Q: What does the RPA on the rivals' mixture (on r²SCAN's orbitals) give for BaMg2O3 (space group #71)?
A: The energy above the rivals' mixture by the RPA is 51 meV per atom.

Q: What does r²SCAN+rVV10 give for MnWO4 (space group P2/c)?
A: The density is 7.43 g/cm³, the energy above competing phases is -101 meV/atom and the cohesive energy is 6.20 eV/atom.
In the lab, it shows a density of 7.228 g/cm³ (wolframite, 298 K, X-ray diffraction).

Q: What does RPA, on RPBE's structures give for a (01-12)-oriented C5Ti8 surface (space group #166)?
A: The adsorption energy of CO in the RPA is -3.85 eV.

Q: What does a hydrogen-like model (on r²SCAN's band mass) give for the Mg interstitial in wurtzite OZn (space group #186) (remark: a hydrogen-like estimate)?
A: The defect's donor level, below the conduction-band bottom is 0.03 eV and the defect's deepest level, from the nearer band edge is 0.13 eV.

Q: What does r2SCAN give for FeNb4Si (space group #124)?
A: The volume is 16.2 Å³/atom.

Q: What does r²SCAN+rVV10 give for La8P4S3 (space group #12)?
A: The net magnetic moment is 0.00 μB/atom.

Q: What does DD-r²SCANH with spin-orbit coupling give for InAlN2 (space group P3m1)?
A: The excess of the least direct gap over the band gap by DD-r2SCANH is 0.00 eV.

Task: estimate the r²SCAN+rVV10 result for Ge2Te3 (space group #147).
Answer: density 4.91 g/cm³, energy above competing phases 30 meV/atom and cohesive energy 3.15 eV/atom

Task: estimate the r2SCAN result for Ca2CuGa (space group #11).
Answer: bulk modulus 39 GPa

Q: What does r2SCAN give for FeGaNiO4 (space group #91)?
A: The volume is 10.2 Å³/atom.

Q: What does r2SCAN give for Al5Ba (space group #191)?
A: The mean energy of a set of vacancies is 0.59 eV.

Task: estimate the r2SCAN result for a (102)-oriented LuOsTm surface (space group #62).
Answer: work function 3.11 eV

Q: What does r2SCAN give for Al3Sc (space group #194) (elements: metals)?
A: The energy of the cheapest swap of two unlike atoms is 2.28 eV.

Q: What does r²SCAN+rVV10 give for a (01-18)-oriented C3Hf4N surface (space group #166)?
A: The work function is 3.32 eV.

Task: estimate the RPBE result for a (11-3)-oriented Ni3Si2Y surface (space group #12).
Answer: adsorption energy of whole N2 in RPBE -0.26 eV

Q: What does r2SCAN give for BCu3O5 (space group #14)?
A: The volume is 10.0 Å³/atom.